Task: estimate the HSE06 result for Al2CoO4 spinel.
Answer: ΔH_f -2.7 eV per atom
Measurements on it find a formation enthalpy of -1947 kJ/mol (298 K).

Task: estimate the r2SCAN result for the (101) surface of Bi2PtO4 (space group P4/ncc).
Answer: ionisation energy 4.3 eV

Q: What does r2SCAN give for the (001) surface of NiCoFe2As8 (space group P-1) (slab: large)?
A: The E_ads(H) from r2SCAN is -0.22 eV, the E_ads(O) from r2SCAN is 0.96 eV and the hydrogen adsorption energy minus oxygen adsorption energy with the r2SCAN meta-GGA functional is -1.17 eV.

Q: What does r2SCAN give for a neutral Zn vacancy in RbK6Li5Ba5Zn6GeF36 (space group Cm)?
A: The change in total cell magnetization due to one vacancy is 0.00 Bohr magnetons.

Q: What does r2SCAN give for Sn3PdCa24O32 (space group Pm-3m)?
A: The ε_∞ (r2SCAN) is 3.46.

Task: estimate the r2SCAN result for Sn4Y15Cs3Se14 (space group P-1).
Answer: modulus of rigidity 34 GPa and E 84 GPa

Q: What does HSE06 give for rhombohedral FeLaO3 (space group R-3c)?
A: The calculated minimum direct band gap is 3.73 eV, the calculated density is 6.69 g/cm³ and the formation energy with respect to competing phases is 8 meV atom⁻¹.
Measurements on FeLaO3 (orthorhombic perovskite, Pbnm, Pnma) find a density of 6.705 g/cm³ (powder, XRD Rietveld refinement).

Task: estimate the r²SCAN+rVV10 result for the (100) surface of NbOF3 (space group Cmcm).
Answer: ionisation energy 10.0 eV

Task: estimate the r2SCAN result for the point defect He_i in PdRuHf2As2 (space group I-42d).
Answer: He–host binding energy for a single guest atom -1.08 eV, partial atomic volume of a single added He atom 2.6 Å³ and net cell magnetic moment change ΔM for one added He atom 0.00 Bohr magnetons

Task: estimate the r2SCAN result for Zr3GaO (space group Cmcm).
Answer: γ (most stable face and termination) 1.57 J m-2 and work function Φ for the most stable facet and termination 3.76 eV

Q: What does r2SCAN give for La4Y2O9 (space group C2/m)?
A: The calculated density is 6.10 g/cm³, the formation energy with respect to competing phases is 19 meV atom⁻¹ and the cohesive energy (E_coh) is 7.02 eV per atom.

Task: estimate the G0W0 with spin-orbit coupling result for HfBi3K3S8 (space group R-3m).
Answer: calculated band-gap energy 1.8 eV

Q: What does r2SCAN give for AuPd2Fe3 (space group C2/m)?
A: The calculated density is 11.26 g/cm³, the formation energy with respect to competing phases is 60 meV atom⁻¹, the cohesive energy (E_coh) is 4.32 eV per atom and the D(E_F) is 0.66 per eV per atom.

Q: What does r2SCAN give for Ti2AlGaCs2O8 (space group P21)?
A: The calculated density is 3.75 g/cm³, the formation energy with respect to competing phases is 1 meV atom⁻¹ and the cohesive energy (E_coh) is 5.70 eV per atom.

Task: estimate the r2SCAN result for the (101) surface of Ti2TcFe (space group P4/mmm).
Answer: γ_surf 2.8 J m-2

Task: estimate the r2SCAN result for Nb5Si3 (space group I4/mcm).
Answer: average vacancy-set energy 2.08 eV

Task: estimate the r2SCAN result for δ-Al3FeSi2 (space group Pbcn).
Answer: modulus of rigidity 90 GPa and E 217 GPa

Task: estimate the r2SCAN result for the (0001) surface of Au2VTa2C2 (space group R-3m).
Answer: work function 4.2 eV

Q: What does r²SCAN+rVV10 give for GaAuTe2 (space group I-42d)?
A: The magnetization M is 0.0 Bohr magnetons per atom.

Task: estimate the r²SCAN+rVV10 result for Ta2W2O11 (space group C2/m).
Answer: volume 14 A^3/atom

Q: What does r2SCAN give for Ru2Sr4O9 (space group P321)?
A: The magnetization M is 0.0 Bohr magnetons per atom.

Task: estimate the RPBE result for the (0001) surface of Mg2GaB (space group P-3m1) (slab: large).
Answer: E_ad of Cl using RPBE -1.58 eV, *OH adsorption energy ΔE from RPBE -1.40 eV and RPBE adsorption energy difference ΔE_Cl − ΔE_OH -0.18 eV

Q: What does r2SCAN give for the (10-11) surface of SnKP (space group P63mc) (remark: may be polar)?
A: The γ_surf is 0.6 J m-2.

Task: estimate the r²SCAN+rVV10 result for Bi2Ca6S9 (space group C2/c).
Answer: bulk modulus B 58 GPa

Q: What does HSE06 give for PtSr2O3 (space group Pmm2)?
A: The calculated minimum direct band gap is 1.91 eV and the calculated band gap including spin-orbit coupling is 1.73 eV.

Task: estimate the r²SCAN+U result for V2O5 (space group P42/mbc).
Answer: ΔH_f -2.3 eV per atom
Measurements on V2O5 (Pmmn) find a formation enthalpy of -1552.4 kJ/mol.

Q: What does r²SCAN+rVV10 give for Pa2Cd2O7 (space group Fd-3m)?
A: The bulk modulus B is 111 GPa.

Q: What does r2SCAN give for AlLi2HO2 (space group P-3m1)?
A: The ΔH_f is -2.1 eV per atom.

Task: estimate the HSE06 result for Sc2MgO4 (space group R3m).
Answer: magnetization M 0.0 Bohr magnetons per atom

Q: What does r2SCAN give for WAs2 (space group C2/m)?
A: The bulk modulus B is 160 GPa.

Q: What does r2SCAN give for WAcO4Cl (space group P21/c)?
A: The bulk modulus B is 65 GPa.

Task: estimate the r2SCAN result for HfLi4S4 (space group Pnma).
Answer: ΔH_f -1.6 eV per atom